DFT results

When Cd2Ga8P8SeS (space group Pm) is calculated with SevenNet-l3i5+D3(BJ) (machine-learned potential), the transverse speed of sound in a polycrystal is 2.641 km/s and the elastic Debye temperature is 317.5 K.